Calculated properties

When Cu8Ni4In3Sn (I4mm) is calculated with SOGGA11, the average DOS within approximately ±0.4 eV of the Fermi level is 0.448 states/eV per atom.

When Co_Ni (site 2 of 2) in Pd5Ni3 (P4/mmm) (8.33% Co doping) is calculated with GGA-PBEsol, the average DOS within approximately ±0.4 eV of the Fermi level is 1.446 states/eV per atom, the spin polarization near the Fermi level is -52.55 %, the M_tot per cell is 16.53 μB and the maximum spin magnetic moment on a single atom is 2.077 μB.

We ran HSE on Hf6PdCu (C2/m) and found that its average DOS within approximately ±0.4 eV of the Fermi level is 0.727 states/eV per atom.

We ran HSE12s on K_Sr (9-fold site) in Sr5Ag2Zn (Fmmm) (substitution level 1/20) and found that its average DOS within approximately ±0.4 eV of the Fermi level is 0.666 states/eV per atom.

When Ga_Sb (site 3 of 3) in La4Ni3Sb8 (Fmm2) (substitution level 1/16) is calculated with HSEsol, the average DOS within approximately ±0.4 eV of the Fermi level is 0.361 states/eV per atom.

We ran r²SCAN on O_N (next to 3 Hf and 3 Nb) in Hf2NbCr2N5 (R3m) (substitution level 1/20) and found that its average DOS within approximately ±0.4 eV of the Fermi level is 0.282 states/eV per atom, its spin polarization near the Fermi level is 14.12 %, its M_tot per cell is 22.03 μB and its maximum spin magnetic moment on a single atom is 2.605 μB.

When Pd_Cu (site 1 of 3) in Zr2NiCu3Si4 (P-4m2) (substitution level 1/12) is calculated with r2SCAN+SOC, the average DOS within approximately ±0.4 eV of the Fermi level is 0.268 states/eV per atom.

When Nb2Pd9Bi (P4/mmm) is calculated with r²SCAN, the average DOS within approximately ±0.4 eV of the Fermi level is 0.662 states/eV per atom.